hydroxylated monoclinic HfO2(-111), with 2.3 terminal OH, 2.3 bridging OH and 2.3 H2O per nm², Hf atom (in C6H19HfN3; bonded to 3 N, and to 3 O of the surface) of reacted Hf(NMe2)4 (split into C6H19HfN3 (with H from the slab, on Hf and O) and C2H7N (with H from the slab, with no bond to the surface)), coverage 0.76 per nm² / r2SCAN ΔSCF on r2SCAN+rVV10 geometries (remark: not checked against measurements; other products may be lower; less sure for a transition metal in a compound) / BE(Hf 4f7/2) − BE(Hf 4f7/2, Hf bonded to 4 N in gaseous Hf(NMe2)4) 0.61 eV / initial-state part of the Hf 4f7/2 binding-energy shift relative to Hf bonded to 4 N in gaseous Hf(NMe2)4 1.51 eV / screening part of the Hf 4f7/2 shift with respect to Hf bonded to 4 N in gaseous Hf[N(CH3)2]4 -0.90 eV